Computed values

compound, space group, case, functional, remark, result
monoclinic Na₄Cd₂S₂TeSe, Cm, -, DFT (PBEsol), doubtful, ⟨ε_∞⟩ 5.976; isotropically averaged refractive index n(λ → ∞) 2.445
rhombohedral AsSeBr, R3m, -, rev-vdW-DF2, -, hole conductivity effective mass (directional harmonic mean) 0.659 m_e; G_VRH 14.18 GPa; polycrystalline Young's modulus (Hill) 36.39 GPa; stiffness matrix element C11 74.61 GPa; stiffness matrix element C12 24.87 GPa
monoclinic Li₂AcInSe₃S, Cm, -, HSE06 hybrid DFT, -, volume per atom 24.3 Å³ per atom
trigonal Ga₅AlP₄As₂, P3m1, -, PET-MAD-S 1.6 (machine-learned potential), -, "stiffness matrix element C44 37.64 GPa; Poisson's ratio (Voigt–Reuss–Hill average) 0.241; theoretical Vickers hardness (H_v, empirical model) 6.858 GPa; speed of sound (longitudinal, polycrystalline) 5.620 km s⁻¹; v_t (polycrystal) 3.281 km s⁻¹; θ_D^el 390.8 K"
trigonal Al₃PSb₂, P3m1, -0.8% uniaxial strain parallel to [0001], DFT (PBEsol), -, E_strained − E_unstrained 0.579 meV atom⁻¹; uniaxial tensile stress (negative in compression) -0.850 GPa
orthorhombic NiZnGe, Pmmm, -, r2SCAN meta-GGA, -, enthalpy of formation -0.07 eV per atom
K2Cd2OSe2, C2/m, +1.5% biaxial strain in the (010) plane, HSE06 hybrid DFT, -, volume per atom 26.5 Å³ per atom
monoclinic In₂AlPTe₃, Cm, -, PET-OMat-S (machine-learned potential), -, "G_VRH 16.78 GPa; polycrystalline Young's modulus (Hill) 42.46 GPa; largest normal-mode wavenumber at the simulation cell's Brillouin-zone center 350.3 cm-1; Poisson's ratio (Voigt–Reuss–Hill average) 0.266; speed of sound (longitudinal, polycrystalline) 3.249 km s⁻¹; v_t (polycrystal) 1.835 km s⁻¹"